First-principles data

corundum (Al2O3), vacancy-fluorine pair (V_Al–F_O), energetically preferred configuration in each charge state
functional: HSEsol
remark: not checked against measurements
relaxation volume (charge 0): 3.6 Å³

gas-phase reaction SnH3(NHtBu) → SnH3(NH2) + Me2C=CH2
functional: PBE0-D3(BJ)
magnitude of the transition state's imaginary frequency: 1092 cm-1
C-H distance in the transition state (breaking bond): 1.711 Å
N-C distance in the transition state (breaking bond): 1.596 Å
N-H distance in the transition state (forming bond): 1.136 Å

ZrSi2 in No. 63, vacancy-mediated Zr self-diffusion jump, jump vector (-1, 0, 0) in fractional coordinates, jump length 3.69 Å
functional: r²SCAN + a wind-force scattering model
remark: this method missed its lab check; its sign is often wrong in transition metals
electron-wind coefficient K, the wind's effective charge times the resistivity (negative if pushed along the electron flow) (current along the jump): -204 μΩ cm

low-density non-crystalline InGaZnO4 (mass density 5.53 g/cm³), 96 O atoms, defect-free, melt-quenched sample 7
functional: r2SCAN
remark: not checked against measurements; a learned potential made the glass
mean initial-state O 1s binding-energy shift (of the 8 bonded to 2 In and 2 Zn, relative to the mean of all): 0.12 eV
mean initial-state O 1s binding-energy shift (of the 4 bonded to 3 In, relative to the mean of all): -0.26 eV
mean initial-state O 1s binding-energy shift (of the 4 bonded to 3 In and 1 Zn, relative to the mean of all): 0.05 eV
mean initial-state O 1s binding-energy shift (of the 6 bonded to 1 In and 2 Ga, relative to the mean of all): 0.22 eV
mean initial-state O 1s binding-energy shift (of the 14 bonded to 1 In, 1 Ga and 1 Zn, relative to the mean of all): -0.19 eV
mean initial-state O 1s binding-energy shift (of the 5 bonded to 1 In, 1 Ga and 2 Zn, relative to the mean of all): 0.10 eV

FE o-phase HfO2 (Pca2_1) containing clusters of adjacent substitutional Y atoms (12.5% of cations) and compensating O vacancies (3.12% of O sites), Hf28Y4O62 supercell, cell shape and volume relaxed to zero stress
functional: r²SCAN+rVV10
remark: not checked against measurements
lattice constant a: 5.231 Å
lattice constant b: 5.066 Å
lattice constant c: 5.104 Å

antipolar Pbca phase of Hf0.5Zr0.5O2 with Gd substituted on 6.25% of the cation sites and 1.56% of the O sites vacant for charge compensation, film constrained in plane to the (111) net of the polar phase, biaxially strained by +2%, own lowest-energy orientation, alloy modeled by one Hf15Zr15Gd2O63 SQS
functional: HSE06 on r²SCAN+rVV10 geometries
remark: not checked against measurements; 4f levels left out
highest filled level relative to the polar Pca21 film's (aligned at the anions): -0.07 eV
lowest empty level relative to the polar Pca21 film's (aligned at the anions): 0.19 eV

H/Si(110), reaction GeCl4(g) + H* → GeCl3* + HCl(g) (exchange with a surface group; the two bonds swap partners) at a surface Si atom, simulation box cross-sectional area: 1.25 nm2
functional: HSE06-D3(BJ)//r²SCAN+rVV10 with a ωB97M-V cluster correction
remark: not checked against measurements
adsorption energy before reaction (negative if bound): -0.41 eV
reaction energy (from the separated reactants to the separated products): -0.07 eV
reaction energy (from the separated reactants to the adsorbed products, before desorption): -0.30 eV
desorption energy of the gaseous product: 0.23 eV

chromium–germanium neutral-atom pair in isolation, lowest-lying state found, measured from the free-atom dissociation limit
functional: scalar-relativistic PBE0
remark: not checked against measurements
interaction energy (1.2 Å apart): 40.46 eV
interaction energy (1.3 Å apart): 25.35 eV
interaction energy (1.4 Å apart): 15.84 eV
interaction energy (1.5 Å apart): 9.740 eV
interaction energy (1.6 Å apart): 5.768 eV
interaction energy (1.8 Å apart): 1.477 eV

isolated cobalt adatom at an A step on Co(0001)
functional: transition-state theory on RPBE
remark: the same calculation in r2SCAN+rVV10 missed its lab check on barriers
rate per path of descending the step by a hop (25 °C): 19 s⁻¹
rate per path of descending the step by a hop (100 °C): 3400 s⁻¹
rate per path of descending the step by a hop (250 °C): 1.3e+06 s⁻¹
rate per path of descending the step by a hop (400 °C): 3.4e+07 s⁻¹

polar orthorhombic (Pca21) Hf0.25Zr0.75O2 with Ce on 6.25% of the cation sites, stress-free, one quasi-random Zr23Hf7Ce2O64 cell, lowest unconstrained path found for polarization reversal in 32 formula units
functional: r²SCAN+rVV10
volume per cation site (at the transition state): 34.20 Å³
theoretical band gap (at the transition state): 2.55 eV

H atom transfer from adsorbed AlH(CH3)Cl to the Al-terminated Al3Ti(110) surface, leaving Al(CH3)Cl*
functional: optB88-vdW//rev-vdW-DF2
remark: this method puts whole depositions too far uphill
reaction energy (each species adsorbed separately): 0.05 eV

In-Zn-O in the amorphous phase (In:Zn at. ratio 1:2), O atom (neighbours Zn at 1.93 Å (which has 4 O), Zn at 1.93 Å (3 O), Zn at 1.95 Å (4 O), Zn at 2.06 Å (4 O); 3.12 Å from the defect) at an O vacancy (charge +1; the missing O was bonded to 1 In and 2 Zn; nearest metals Zn at 1.9 Å, Zn at 1.9 Å, In at 2.1 Å, Zn at 3.3 Å and Zn at 3.4 Å)
functional: r2SCAN
remark: a learned potential made the glass; this form is never the stable one in HSE06
net s spin on the atom (in its PAW sphere): 0.003 electrons
net p spin on the atom (in its PAW sphere): 0.050 electrons